At the r²SCAN level, AgGeBO4 (No. 82) shows an α_e of 1.60, a polaron binding energy for electrons of 112 meV, an e⁻ polaron eff. mass of 0.55 m0, a hole–LO-phonon Fröhlich coupling α_h of 5.17, a hole polaron binding energy of 384 meV and an average longitudinal optical (LO) phonon energy of 68 meV. According to r2SCAN+SOC, In4S3 (No. 58) (remark: The undoped crystal's own electrons and holes change the coefficient by 10 μV/K or more up to 10¹⁸ per cm³ at 900 K, and the second set's often at heavier doping and lower temperature too. Those values hang on the gap, and on giving electrons and holes the same relaxation time. r2SCAN usually makes a gap too narrow. HSE06 gives these bands a gap of 1.03 eV) has an undoped conductivity σ divided by scattering time τ at 600 K of 0.0019 ×10¹⁸ per Ω m s and an undoped conductivity σ divided by scattering time τ at 900 K of 0.045 ×10¹⁸ per Ω m s. At the r2SCAN+rVV10 level, Sr3AlAs3 (No. 64) shows a nearest-neighbour Al–As distance of 2.47 Å and a nearest-neighbour Sr–As distance of 3.11 Å. According to r²SCAN, CuInGeS4 (No. 82) (at T = 600 K) has a percentage ratio of third-order to harmonic forces under classical thermal sampling of 27, a four-phonon percentage of the total scattering rate of heat-carrying phonons of 28 and a wave-like tunneling share of κ_L in percent of 4.